According to PBEsol, a (110)-oriented surface of orthorhombic Ru2CoNi intermetallic (Pmmm, orthorhombic) (6.3 Å slab) has a density of states within about 0.2 eV of the Fermi level of 1.280 states/eV per atom, a spin polarisation near the Fermi level of 2.35 % and a largest spin moment on one atom of 1.099 μB.